Computed values

HSE run on BaLaNO (space group R3m) finished: electron effective mass m* = 0.61 m₀
GGA-PBEsol run on MgAl2Se3S (space group Cm) finished: electron effective mass m* = 0.21 m₀
r2SCAN+D3(BJ) run on BiSbS4 (space group Cm, No. 8) finished: electron effective mass m* = 0.53 m₀
BEEF-vdW run on Cs2InBiI6 (space group R-3, No. 148) finished: electron effective mass m* = 0.21 m₀
r²SCAN run on Hg2Zn3CdS2Se4 (space group P1, No. 1) finished: electron effective mass m* = 0.09 m₀
AK13 run on CaMgSn2P4O16 (space group C2/m, No. 12) finished: electron effective mass m* = 0.99 m₀
r2SCAN+D3(BJ) run on InGaSSe (space group Cm), sheet, 2 layers finished: electron effective mass m* = 0.35 m₀
GGA-PBEsol run on Ga2TeSe2 (space group P1) finished: electron effective mass m* = 0.13 m₀
GGA-PBEsol run on Rb2KCoH6 (space group Fm-3m) finished: electron effective mass m* = 0.78 m₀
MVS run on Bi2Te2O7 (space group C2/m, No. 12) finished: electron effective mass m* = 0.73 m₀
optPBE-vdW run on Sr3Ca5Ni2S12 (space group R32, No. 155) finished: electron effective mass m* = 0.51 m₀
r2SCAN+rVV10 run on Sr2Ca2SbBiO (space group I4mm, No. 107) finished: electron effective mass m* = 0.20 m₀
HSEsol run on CdBeZnHgTe4 (space group I-4) finished: electron effective mass m* = 0.12 m₀
rVV10 run on SnPt3S8 (space group P-3m1, No. 164) finished: electron effective mass m* = 0.43 m₀
HISS run on K5H4F (space group Immm, No. 71) finished: electron effective mass m* = 0.63 m₀
BEEF-vdW run on Cd2ZnS2Te (space group Cm, No. 8) finished: electron effective mass m* = 0.10 m₀
DFT-LDA run on AgBiF4 (space group I4_1md, No. 109) finished: electron effective mass m* = 1.99 m₀
GGA-PBEsol run on Ba2H2Br3Cl (space group Pm) (remark: doubtful) finished: electron effective mass m* = 0.53 m₀
r²SCAN run on PoGa2Se4 (space group I4/m) finished: electron effective mass m* = 0.27 m₀
SCAN+rVV10 run on K4InBr2Cl3 (space group C2/m) (remark: doubtful) finished: electron effective mass m* = 0.69 m₀
GGA-PBEsol run on CaZnAs (space group C2/m, No. 12) finished: electron effective mass m* = 0.37 m₀
MS-B86bl run on W2S2SeTe (space group Cm, No. 8) (remark: doubtful) finished: electron effective mass m* = 0.50 m₀
HSE run on MgP2 (space group Pna21) finished: electron effective mass m* = 0.48 m₀
MS2 run on Nb2Mo2O11 (space group R-3m, No. 166), freestanding sheet, 1 layer finished: electron effective mass m* = 0.59 m₀
GGA-PBEsol run on BaSr3Ca4Bi4S2 (space group Amm2, No. 38) finished: electron effective mass m* = 0.21 m₀
vdW-DF2 run on SnSi3As4S4 (space group P1, No. 1) finished: electron effective mass m* = 0.54 m₀
r²SCAN run on ScAg3P2O8 (space group C2/m, No. 12) finished: electron effective mass m* = 0.61 m₀
vdW-DF2 run on ScSiGeTaO8 (space group I-4m2, No. 119) (remark: doubtful) finished: electron effective mass m* = 0.64 m₀
AM05 run on YLuGe2O7 (space group C2, No. 5) finished: electron effective mass m* = 0.43 m₀
GGA-PBEsol run on Sr2ScBiO6 (space group R-3, No. 148) finished: electron effective mass m* = 0.64 m₀
GGA-PBEsol run on CsRbNa2SeS (space group Imm2, No. 44) finished: electron effective mass m* = 0.25 m₀
DFT-LDA run on MgPb2S2Se (space group P-3m1, No. 164) (remark: doubtful: the gap is so narrow that the bands may be inverted) finished: electron effective mass m* = 0.25 m₀